formula; space group; theory; density [g/cc]; average nearest-neighbor distance [angstrom]; cell length a [angstrom]; lattice constant c [angstrom]; average Hg-site bond length (4 nearest neighbors) [angstrom]
Sr2Cu2HgO2Se2; I4/mmm; DFT-r2SCAN; 6.803; 2.454; 4.330; 18.04; 2.165